## tetragonal ordered MgTe$_{0.5}$S$_{0.5}$ [I$\bar{4}$2d, #122]
r2SCAN+rVV10 results
B/G ratio: 2.95
longitudinal acoustic velocity: 4.73 km/s
shear wave velocity: 2.29 km/s
Debye-averaged speed of sound: 2.57 km/s
Debye temperature: 254 K
glass limit of κ$_{lat}$: 0.57 W/m·K

## trigonal RbFeTeO$_6$ [P312, #149]
r2SCAN+U results
main component V$_{zz}$ of the EFG tensor at Te: 2.85 ×10²¹ V/m²
EFG asymmetry parameter η at the Te site: 0.00
main component V$_{zz}$ of the EFG tensor at O: -10.5 ×10²¹ V/m²
EFG asymmetry parameter η at the O site: 0.83
magnitude of C$_Q$(O): 6.52 MHz
O NQR frequency ν$_{NQR}$ (highest line): 1.77 MHz

## orthorhombic RbNaPtS$_2$ [Cmc2$_1$, #36]
r2SCAN shifted to the HSE06 gap results
long-wavelength refractive index: 2.28
high-frequency dielectric constant: 5.22
RI at 589 nm: 2.44
long-wavelength birefringence: 0.470
birefringence at a wavelength of 589 nm: 0.593
direct optical absorption onset E$_{onset}$ at 1 μm⁻¹: 3.01 eV

## hexagonal Hf$_3$Ir$_2$CuAl$_3$ [P$\bar{6}$2m, #189]
r2SCAN meta-GGA results
Hf 5d projected DOS at the Fermi level (states/eV per Hf atom): 0.23
Ir 5d projected DOS at the Fermi level (states/eV per Ir atom): 0.32
Cu 3d projected DOS at the Fermi level (states/eV per Cu atom): 0.039
Al 3p projected DOS at the Fermi level (states/eV per Al atom): 0.098

## In3Sb [Pmmm]
r2SCAN+rVV10 results
CIE 1976 lightness: 94
CIELAB a*: -1
b*: 1
CIELAB chroma: 1

## tetragonal La$_2$RhPd$_3$Ga$_4$ [P$\bar{4}$m2, #115]
r2SCAN meta-GGA results
incompressibility: 112 GPa

## monoclinic Na$_2$NiMnO$_4$ [P2/m, #10]
r2SCAN+U results
magnetic polarization J: 0.14 T

## trigonal NaTl$_3$W$_2$O$_8$ [P$\bar{3}$m1, #164]
r2SCAN meta-GGA results
effective mass of electrons: 0.73 m_e

## monoclinic Ta$_2$RuPd$_6$ [C2/m, #12]
r2SCAN meta-GGA results
Re(ε) at 633 nm: 1.9
imaginary part of the dielectric constant at a wavelength of 633 nm: 26

## Pd2Se3 [C2/m]
r2SCAN meta-GGA results
unscreened free-electron (Drude) plasma energy: 2.78 eV
minimum principal-axis bare plasma energy ħω_p,min: 2.47 eV
lowest plasmon energy ħω_pl: 19.80 eV
plasmonic quality factor −ε$_1$/ε$_2$ at 633 nm: 0.22
solar absorptance of an opaque sample: 41 %
light transmittance τ$_v$ of a 10 nm layer: 23 %

## orthorhombic SrLa$_3$Ru [Cmmm, #65]
r2SCAN meta-GGA results
DOS at E$_F$: 1.02 per eV per atom

## rhombohedral Sr$_2$MgRhZn$_6$ [R$\bar{3}$m, #166]
r2SCAN meta-GGA results
Re(ε) at 633 nm: -12
imaginary part of the dielectric constant at a wavelength of 633 nm: 9.8